Computed values

Crystal, Case, Functional, Remark, Result
interstitial H near the interface of amorphous Al2O3 on β-Ga2O3(-201), "5.3 Å into the amorphous Al2O3 from interface 1, bonded to 1 O at charge +1, bonded to 2 Al at charge -1", r²SCAN, one site in one model; the same calculation in HSE06 missed its lab check, effective correlation energy U (charge 0) -3.85 eV
O vacancy in the vicinity of the a-InGaZnO₄/a-SiO₂ interface (model no. 2), "3.4 Å into the amorphous InGaZnO4 from interface 2, at a site bonded to 1 Ga + 1 In + 1 Zn", HSE06, one site in one model; includes a wider rearrangement of the stack; a lower structure may be missing; this method missed its lab check, effective correlation energy U (charge +1) -0.39 eV
interstitial O in amorphous In-Ga-Zn oxide (In:Ga:Zn = 2:1:3), "at a site where it rests at charge 0 as a peroxide ion, with O bonded to Zn at 1.95 Å, Zn at 2.13 Å, In at 2.24 Å, and O bonded to Zn at 2.02 Å, Ga at 2.16 Å, Zn at 2.47 Å", HISS, "a learned potential made the glass; not checked against measurements, and a related check on crystals missed; a single hole may be bound too weakly; one site in one model; includes a lasting rearrangement of the glass; a lower form of another sort isn't counted", effective correlation energy U -1.52 eV
"undercoordinated Si site (one dangling bond, three bonds to Si) near the interface of a nitrided SiO₂ film with its Si(001) substrate", 1.4 Å into the Si from interface 1, TASK, one site in one model; the same calculation in HSE06 failed its lab check, effective correlation energy U (charge 0) 1.00 eV
self-trapped holes (a peroxide at charge +2) in amorphous In-Ga-Zn oxide (In:Ga:Zn = 1:3:2), "on atoms within a few Å of an O site at the top of the valence band, originally bonded to Ga at 1.82 Å, Zn at 1.91 Å, Zn at 2.07 Å", HISS, "a learned potential made the glass; not checked against measurements, and a related check on crystals missed; a single hole may be bound too weakly; one site in one model", effective correlation energy U -1.02 eV
N_O in a-InGaZnO₄, "at an O site originally bonded to In at 2.05 Å, In at 2.06 Å, In at 2.12 Å", HISS, "a learned potential made the glass; not checked against measurements, and a related check on crystals missed; a single hole may be bound too weakly; one site in one model; includes a lasting rearrangement of the glass", effective correlation energy U 0.88 eV
H interstitial defect near the Al₂O₃–GaN(0001) interface, "3.7 Å into the amorphous Al2O3 from interface 1, the Ga face, (0001), of GaN against Al2O3, bonded to 1 O at charge +1, bonded to 1 Al at charge -1", HSE06, one site in one model; its depth differs with its charge; this method missed its lab check, effective correlation energy U (charge 0) -3.57 eV
interstitial H near the interface of monoclinic HfO2(001) on amorphous SiO2, "0.6 Å into the monoclinic HfO2 from interface 2, bonded to 1 O at charge +2, bonded to 1 Hf + 1 Si at charge -1", r²SCAN, "one site in one model; a lower state of another sort isn't counted; the H stays a proton, with its electrons on the stack's own atoms; its depth differs with its charge; the same calculation in HSE06 missed its lab check", effective correlation energy U (charge +1) 5.17 eV; effective correlation energy U (charge 0) -1.76 eV